{"compound": "Y8AuGe5 (yttrium gold germanide)", "space_group": "I-4, #82", "system": "neutral Y vacancy (next to 3 Ge), 28 atoms per supercell, pure elements as reference", "method": "HSE06 hybrid DFT", "remark": "doubtful: it includes the strain energy of another functional's geometry", "defect formation enthalpy ΔHf [eV]": 3.10}
{"compound": "Hf3S4Te2", "space_group": "P3m1, #156", "system": "neutral Hf vacancy (site 1 of 3), 36 atoms per supercell, pure elements as reference", "method": "PET-OMAD-S (machine-learned potential)", "remark": "doubtful: it includes the strain energy of another functional's geometry", "defect formation enthalpy ΔHf [eV]": 4.71}
{"compound": "La2Co3NiSi4 (lanthanum cobalt nickel silicide)", "space_group": "P-4m2, #115", "system": "neutral Co vacancy (site 3 of 3), 30 atoms per supercell, pure elements as reference", "method": "r2SCAN+rVV10", "remark": "doubtful: it includes the strain energy of another functional's geometry", "defect formation enthalpy ΔHf [eV]": 1.52}
{"compound": "HfPt4In", "space_group": "P21/m", "system": "neutral Ar interstitial, 24-atom cell, from the pure elements", "method": "r2SCAN meta-GGA", "defect formation enthalpy ΔHf [eV]": 5.88}
{"compound": "Ti3W5 intermetallic", "space_group": "C2/m, #12", "system": "neutral W vacancy (next to 2 Ti and 6 W), tungsten-rich, 24 atoms/cell", "method": "DFT (PBEsol)", "defect formation enthalpy ΔHf [eV]": 3.65}
{"compound": "CaMg2Zn9 intermetallic", "space_group": "C2/m, #12", "system": "neutral Mg vacancy, 36 atoms per supercell, pure elements as reference", "method": "DFT (PBEsol)", "defect formation enthalpy ΔHf [eV]": 1.41}
{"compound": "W2IrPt intermetallic", "space_group": "P4/mmm, #123", "system": "neutral Pt vacancy, 36 atoms per supercell, pure elements as reference", "method": "HSE06 hybrid DFT", "remark": "doubtful: it includes the strain energy of another functional's geometry", "defect formation enthalpy ΔHf [eV]": 3.55}
{"compound": "Ti2Rh5Si (titanium rhodium silicide)", "space_group": "Pbam, #55", "system": "neutral Si on the Rh site (next to 6 Rh, 2 Si and 4 Ti), 32 atoms per supercell, pure elements as reference", "method": "HSE06 hybrid DFT", "remark": "doubtful: it includes the strain energy of another functional's geometry", "defect formation enthalpy ΔHf [eV]": 1.08}
{"compound": "Ba2SnBi2 intermetallic", "space_group": "P4/mbm, #127", "system": "neutral Ba vacancy, 30 atoms per supercell, pure elements as reference", "method": "r2SCAN+SOC", "remark": "doubtful: it includes the strain energy of another functional's geometry", "defect formation enthalpy ΔHf [eV]": 2.60}
{"compound": "AlPS2Se2", "space_group": "P222, #16", "system": "neutral S vacancy, 24 atoms per supercell, pure elements as reference", "method": "r2SCAN+D3(BJ)", "defect formation enthalpy ΔHf [eV]": 2.13}
{"compound": "SrAu4Sn", "space_group": "F-43m", "system": "neutral Sn-on-Au antisite, 24-atom cell, from the pure elements", "method": "AM05", "remark": "doubtful: it includes the strain energy of another functional's geometry", "defect formation enthalpy ΔHf [eV]": -0.10}
{"compound": "Mg2Ir5CoB2 (magnesium iridium cobalt boride)", "space_group": "P4/mbm, #127", "system": "neutral Ir vacancy (4-fold site), 40 atoms per supercell, pure elements as reference", "method": "N12", "remark": "doubtful: it includes the strain energy of another functional's geometry", "defect formation enthalpy ΔHf [eV]": 2.51}
{"compound": "YRuZn2 intermetallic", "space_group": "I4/mmm, #139", "system": "neutral Zn vacancy, 32 atoms per supercell, pure elements as reference", "method": "r2SCAN+rVV10", "defect formation enthalpy ΔHf [eV]": 0.87}
{"compound": "In4N3P", "space_group": "P3m1, #156", "system": "neutral P vacancy, 32 atoms per supercell, pure elements as reference", "method": "r2SCAN+SOC", "remark": "doubtful: it includes the strain energy of another functional's geometry", "defect formation enthalpy ΔHf [eV]": 0.46}
{"compound": "BaSrAl4", "space_group": "F-43m", "system": "neutral Ba vacancy, 24-atom cell, from the pure elements", "method": "LAK", "remark": "doubtful: it includes the strain energy of another functional's geometry", "defect formation enthalpy ΔHf [eV]": 1.86}
{"compound": "Y8PtSe3S4", "space_group": "R-3m, #166", "system": "neutral S on the Se site, 32 atoms per supercell, pure elements as reference", "method": "r2SCAN+SOC", "remark": "doubtful: it includes the strain energy of another functional's geometry", "defect formation enthalpy ΔHf [eV]": -0.48}
{"compound": "Hf2Nb2C3 (hafnium niobium carbide)", "space_group": "P-1, #2", "system": "neutral C vacancy (next to 3 Hf and 3 Nb), 35 atoms per supercell, pure elements as reference", "method": "DFT (PBEsol)", "defect formation enthalpy ΔHf [eV]": 2.61}
{"compound": "In6NPAs4", "space_group": "C2, #5", "system": "neutral In vacancy (site 2 of 3), 36 atoms per supercell, pure elements as reference", "method": "r2SCAN meta-GGA", "defect formation enthalpy ΔHf [eV]": 3.84}
{"compound": "Y3Ni2Zn intermetallic", "space_group": "P4/mmm, #123", "system": "neutral Ni vacancy, 24 atoms per supercell, pure elements as reference", "method": "DFT (PBEsol)", "defect formation enthalpy ΔHf [eV]": 1.10}
{"compound": "TaMo2Si2C5", "space_group": "P3m1, #156", "system": "neutral C vacancy (site 4 of 5), 40 atoms per supercell, pure elements as reference", "method": "r2SCAN meta-GGA", "defect formation enthalpy ΔHf [eV]": 1.75}
{"compound": "PtPdAgGa intermetallic", "space_group": "P4mm, #99", "system": "neutral Ga vacancy, 32 atoms per supercell, pure elements as reference", "method": "HSE06 hybrid DFT", "remark": "doubtful: it includes the strain energy of another functional's geometry", "defect formation enthalpy ΔHf [eV]": 2.03}
{"compound": "ScZnCrO4", "space_group": "Imma", "system": "neutral Zn vacancy, 28-atom cell, from the pure elements", "method": "SOGGA", "defect formation enthalpy ΔHf [eV]": 2.89}
{"compound": "Hf4NiAl", "space_group": "I422", "system": "neutral Hf-on-Ni antisite, 24-atom cell, from the pure elements", "method": "DFT (PBEsol)", "defect formation enthalpy ΔHf [eV]": 1.90}
{"compound": "PdPbF6 (palladium lead fluoride)", "space_group": "R-3m, #166", "system": "neutral Pb vacancy, 32 atoms per supercell, pure elements as reference", "method": "MACE-MPA-0 (machine-learned potential)", "defect formation enthalpy ΔHf [eV]": 6.89}